Calculated properties

compound, space group, system, functional, shortest H-V distance [Å], distance of H from the nearest ideal Al site (a vacated one) [Å]
V2AlC, P63/mmc, "H trapped at a vacancy of V, H next to 3 V, one Al atom moved from its own site to a site of V", r2SCAN, 1.88, 1.24